Y₄Ni₃MnO₁₂ (P-1, triclinic) by r2SCAN+U → mean Bader basin volume (Y) 11.8 Å³, mean Bader basin volume (Ni) 7.7 Å³, mean Bader basin volume (Mn) 6.5 Å³, mean Bader basin volume (O) 11.5 Å³
ZrWO4 (I41/amd) by r2SCAN+U → mean Bader basin volume (Zr) 9.6 Å³, mean Bader basin volume (W) 11.0 Å³, mean Bader basin volume (O) 10.7 Å³
WCrCo2 (P4/mmm) by r2SCAN → mean Bader basin volume (W) 14.2 Å³, mean Bader basin volume (Cr) 9.8 Å³, mean Bader basin volume (Co) 11.7 Å³
RhIrGe₂ (Pmn2₁, orthorhombic) by r2SCAN → mean Bader basin volume (Rh) 16.3 Å³, mean Bader basin volume (Ir) 18.8 Å³, mean Bader basin volume (Ge) 13.2 Å³
Rb₅GdCr₄O₁₆ (P2/m, monoclinic) by r2SCAN → mean Bader basin volume (Rb) 24.1 Å³, mean Bader basin volume (Gd) 15.5 Å³, mean Bader basin volume (Cr) 7.1 Å³, mean Bader basin volume (O) 16.6 Å³
HfTi₅Zn₆ (Immm, orthorhombic) by r2SCAN → mean Bader basin volume (Hf) 16.2 Å³, mean Bader basin volume (Ti) 12.2 Å³, mean Bader basin volume (Zn) 18.5 Å³
CrPTe (P2₁3, cubic) by r2SCAN → mean Bader basin volume (Cr) 11.6 Å³, mean Bader basin volume (P) 21.8 Å³, mean Bader basin volume (Te) 27.6 Å³
Zr4V3Mn5 (Amm2) by r2SCAN → mean Bader basin volume (Zr) 16.1 Å³, mean Bader basin volume (V) 15.4 Å³, mean Bader basin volume (Mn) 17.5 Å³
Y₂RhPtSi₄ (Amm2, orthorhombic) by r2SCAN → mean Bader basin volume (Y) 15.3 Å³, mean Bader basin volume (Rh) 21.6 Å³, mean Bader basin volume (Pt) 25.5 Å³, mean Bader basin volume (Si) 16.3 Å³
Y2Pd3ZnGa4 (P-4m2) by r2SCAN → mean Bader basin volume (Y) 16.2 Å³, mean Bader basin volume (Pd) 22.5 Å³, mean Bader basin volume (Zn) 16.1 Å³, mean Bader basin volume (Ga) 16.7 Å³
Ti3NiPd3 (C2/m) by r2SCAN → mean Bader basin volume (Ti) 10.7 Å³, mean Bader basin volume (Ni) 14.4 Å³, mean Bader basin volume (Pd) 19.6 Å³
Sc2RuAuC (P4/mmm) by r2SCAN → mean Bader basin volume (Sc) 10.3 Å³, mean Bader basin volume (Ru) 19.1 Å³, mean Bader basin volume (Au) 28.3 Å³, mean Bader basin volume (C) 11.8 Å³
CrReO₄ (C2/m, monoclinic) by r2SCAN+U → mean Bader basin volume (Cr) 7.4 Å³, mean Bader basin volume (Re) 9.9 Å³, mean Bader basin volume (O) 11.1 Å³
Ba2PbCeO6 (R-3) by r2SCAN → mean Bader basin volume (Ba) 23.9 Å³, mean Bader basin volume (Pb) 13.5 Å³, mean Bader basin volume (Ce) 15.1 Å³, mean Bader basin volume (O) 14.7 Å³
Ca2Zn3Sn (Fmmm) by r2SCAN → mean Bader basin volume (Ca) 14.5 Å³, mean Bader basin volume (Zn) 23.6 Å³, mean Bader basin volume (Sn) 35.4 Å³
La₂IrAu₃Ga₄ (P-4m2, tetragonal) by r2SCAN → mean Bader basin volume (La) 21.9 Å³, mean Bader basin volume (Ir) 23.9 Å³, mean Bader basin volume (Au) 24.9 Å³, mean Bader basin volume (Ga) 15.1 Å³
TiMo₂C₂ (C2/c, monoclinic) by r2SCAN → mean Bader basin volume (Ti) 9.0 Å³, mean Bader basin volume (Mo) 14.5 Å³, mean Bader basin volume (C) 10.2 Å³
Fe2AlSi (P4/mmm) by r2SCAN → mean Bader basin volume (Fe) 13.6 Å³, mean Bader basin volume (Al) 4.0 Å³, mean Bader basin volume (Si) 11.6 Å³
C₈H₁₆CoO₁₂ (P-1, triclinic) by r2SCAN+U+rVV10 → mean Bader basin volume (Co) 9.4 Å³, mean Bader basin volume (H) 2.4 Å³, mean Bader basin volume (C) 7.6 Å³, mean Bader basin volume (O) 17.0 Å³
C₇H₁₃N₃O₃ (P2₁, monoclinic) by r2SCAN+rVV10 → mean Bader basin volume (C) 8.1 Å³, mean Bader basin volume (H) 5.5 Å³, mean Bader basin volume (O) 16.7 Å³, mean Bader basin volume (N) 12.0 Å³
La₂CuZn₃Al₄ (P-4m2, tetragonal) by r2SCAN → mean Bader basin volume (La) 22.9 Å³, mean Bader basin volume (Cu) 21.4 Å³, mean Bader basin volume (Zn) 23.5 Å³, mean Bader basin volume (Al) 14.6 Å³
C₁₄H₂₄F₄N₄Ti (P-1, triclinic) by r2SCAN+rVV10 → mean Bader basin volume (N) 10.9 Å³, mean Bader basin volume (H) 6.1 Å³, mean Bader basin volume (Ti) 7.0 Å³, mean Bader basin volume (C) 9.3 Å³, mean Bader basin volume (F) 15.6 Å³
Ba₂Mg₂Ga (C2/c, monoclinic) by r2SCAN → mean Bader basin volume (Ba) 34.8 Å³, mean Bader basin volume (Mg) 24.4 Å³, mean Bader basin volume (Ga) 53.3 Å³
Fe₅AlSi₄ (P4/mmm, tetragonal) by r2SCAN → mean Bader basin volume (Fe) 12.1 Å³, mean Bader basin volume (Al) 4.6 Å³, mean Bader basin volume (Si) 9.7 Å³